Simulation summary

Compound, Symmetry, Case, Method, WF [eV]
LaAu2In (11-20) surface, P63/mmc, film 12.0 angstroms in thickness, BEEF-vdW, 3.9
SrNi2In2 (110) surface, C2/m, film 11.4 angstroms in thickness, r2SCAN, 4.0
IrPt, -, "(001)-cut slab, ca. 8 Å thick, outermost iridium exchanged for rhodium", TM, 5.4
TaWMo, Fmm2, "(100) surface, 6.4 Å film", rev-vdW-DF2, 4.2
Ta3WMn2, P4/mmm, "(101) surface, 11.7 Å film", HSE06, 4.0
LaNiAl4Ge2, R-3m, "(10-10) surface, 5.9 Å film", MS0, 4.0
TaMoSi (10-10) surface, P-62m, film 11.9 angstroms in thickness, PBEsol, 4.5
BaMg2Au, -, "(001)-cut slab, slab thickness of about 13 Å, surface indexed in the ordered cell", HSE06, 3.1